Computed values

Hf2TaSe4Te2 (C2/m) by rev-vdW-DF2 (remark: without LO-TO splitting) => highest phonon wavenumber at q = 0 (without LO–TO splitting) 219 cm^-1
Pb4SeS2Te (#65) by hybrid DFT (HSE06) => calculated bandgap 0.54 eV